DFT results

Within r2SCAN, ordered In0.6Ga0.4As (C2) (+2.4% (100) biaxial strain, out-of-plane dimension fixed) is found to have a mean nearest-neighbor separation of 2.556 Å, a shortest bond length from As to its first coordination sphere of 2.505 Å and a first-shell As bond distance (max.) of 2.693 Å.

Within r2SCAN, CGaLaScY (Pmmm) (+1.6% (001) biaxial strain, out-of-plane dimension fixed) is found to have a mean nearest-neighbor separation of 2.607 Å, a shortest bond length from Sc to its first coordination sphere of 2.304 Å and a first-shell Sc bond distance (max.) of 2.305 Å.

Within PBEsol, HfN4Ru2V (R3m) (keeping the Al2HfVN4 lattice) is found to have a mean nearest-neighbor separation of 2.002 Å and a mean bond length between the Ru site and its 6 nearest neighbours of 2.114 Å.

Within r2SCAN, Sc3Al (Pm-3m) (on the lattice of Sc3Sn) is found to have a mean nearest-neighbor separation of 3.188 Å and a mean bond length between the Al site and its 12 nearest neighbours of 3.188 Å.

Within r2SCAN, Pt2NiCu9 (Cmmm) (+4.5% biaxial strain in the (001) plane, other dimensions held) is found to have a mean nearest-neighbor separation of 2.612 Å, a shortest bond length from Cu to its first coordination sphere of 2.576 Å and a first-shell Cu bond distance (max.) of 2.790 Å.

NiPdSn2 (P4mm) (+4.5% (001) biaxial strain, out-of-plane dimension fixed) was studied in r2SCAN, where its mean nearest-neighbor separation equals 2.655 Å, its shortest bond length from Ni to its first coordination sphere equals 2.683 Å and its first-shell Ni bond distance (max.) equals 2.812 Å.

Within r2SCAN, Sb2Te3 (R-3c) (uniaxial ε_[1-100] = +2%, ε⊥ = 0) is found to have a mean nearest-neighbor separation of 2.961 Å and a first-shell Sb bond distance (max.) of 3.281 Å.

Within r2SCAN, Cd3O8P2 (P-1) (keeping the Cu3P2O8 lattice) is found to have a mean nearest-neighbor separation of 1.646 Å and a mean bond length between the Cd site and its 4 nearest neighbours of 2.200 Å.

Within r2SCAN+D3(BJ), Au2ClF3 (C2) (under +3.6% shear between [001] and [010]) is found to have a mean nearest-neighbor separation of 2.100 Å, a shortest bond length from F to its first coordination sphere of 2.007 Å and a first-shell F bond distance (max.) of 2.222 Å.

CuLa3 (Pnma) (+1.5% (001) biaxial strain, out-of-plane dimension fixed) was studied in r2SCAN, where its mean nearest-neighbor separation equals 3.001 Å, its shortest bond length from Cu to its first coordination sphere equals 2.992 Å and its first-shell Cu bond distance (max.) equals 3.088 Å.

CdPb4S5 (I4/mmm) (on the lattice of CdPb4Se5) was studied in HSE06, where its mean nearest-neighbor separation equals 2.654 Å and its mean bond length between the S site and its 6 nearest neighbours equals 3.052 Å.

scheelite-type BaO4W (under +2.25% shear between [001] and [110]) was studied in HSE06, where its mean nearest-neighbor separation equals 1.941 Å, its shortest bond length from W to its first coordination sphere equals 1.782 Å and its first-shell W bond distance (max.) equals 1.784 Å.